Computed values

When the (100) surface of Co2NbSn (Fm-3m) (ending in 2 Co over NbSn) is calculated with r2SCAN, the WF is 4.35 eV.

When the (101) surface of UPdGe (Pnma) (ending in PdGe over U2PdGe) is calculated with r2SCAN, the WF is 3.95 eV.

We ran r2SCAN on the (10-11) surface of Mg2PtZn3 (R-3m) (ending in half a plane of Mg over Zn) and found that its WF is 4.11 eV.

We ran r2SCAN on a (010) slab of C1 Si1 Ti3 (Cmcm) (2 Si termination above 2 Ti) and found that its WF is 5.10 eV.

We ran r2SCAN on a (0001) slab of Ho2 In1 (P6_3/mmc) (a half layer of Ho termination above HoIn) and found that its WF is 2.87 eV.

When a (10-10) slab of Ba1 Ir1 O6 Rh1 (P312) (a half layer of BaO2 termination above Rh) is calculated with r2SCAN, the WF is 4.62 eV.

We ran r2SCAN on a (111) slab of Au1 Ni4 Tb1 (F-43m) (3 Ni termination above Au) and found that its WF is 4.63 eV.

We ran r2SCAN on a (110) slab of Co1 Cu2 Se4 Sn1 (I-42m) (Se termination above 2 Cu) and found that its WF is 5.47 eV.

We ran r2SCAN on a (010) slab of B1 Ir1 Pd1 (Fdd2) (B termination above IrPd) and found that its WF is 5.29 eV.

When a (001) slab of Ge1 Ni1 Pd1 (P4/nmm) (Pd termination above Ge) is calculated with r2SCAN, the WF is 4.40 eV.

When a (001) slab of Ca4 Ga3 Zn1 (Pmm2) (Ca termination above Zn) is calculated with r2SCAN, the WF is 2.80 eV.

We ran r2SCAN on a (100) slab of Bi4 Hf1 Ti4 (I4/m) (Bi termination above Ti) and found that its WF is 4.04 eV.

When a (101) slab of N1 Sc2 Zn1 Zr1 (P4/mmm) (ScZnN termination above ScZr) is calculated with r2SCAN, the WF is 2.95 eV.

When a (001) slab of In5 Ir1 Pr1 (P4/mmm) (2 In termination above Ir) is calculated with r2SCAN, the WF is 4.08 eV.

When the (011) surface of Cu12Sb3AsS16 (Amm2) (ending in Cu6SbAs over 2 S) is calculated with r2SCAN, the WF is 4.23 eV.

When the (0001) surface of Y6NiIn2 (P-62m) (ending in Y3Ni over Y3In2) is calculated with r2SCAN, the WF is 2.84 eV.

We ran r2SCAN on the (0001) surface of La3Al4Ge6 (P-3m1) (ending in Al over Ge and La) and found that its WF is 4.23 eV.

We ran r2SCAN on the (010) surface of Mn6N (C2/m) (ending in Mn2N over 2 Mn) and found that its WF is 3.40 eV.

We ran r2SCAN on the (131) surface of Cr2B3 (Cmcm) (ending in B over CrB2) and found that its WF is 4.96 eV.

We ran r2SCAN on a (100) slab of Ge3 Rh5 (Pbam) (2 Rh termination above Ge) and found that its WF is 4.51 eV.

We ran r2SCAN on the (0001) surface of Zr5ZnSb3 (P63/mcm) (ending in half a plane of Zr2Zn over Zr3Sb3) and found that its WF is 3.27 eV.

When the (110) surface of CeCr4Al8 (I4/mmm) (ending in 2 Cr over 2 Al) is calculated with r2SCAN, the WF is 4.04 eV.

When a (100) slab of L21 Co2VSn (2 Co termination above VSn) is calculated with r2SCAN, the WF is 4.27 eV.

When a (0001) slab of Dy1 Os2 (P6_3/mmc) (a half layer of Os termination above Dy) is calculated with r2SCAN, the WF is 2.68 eV.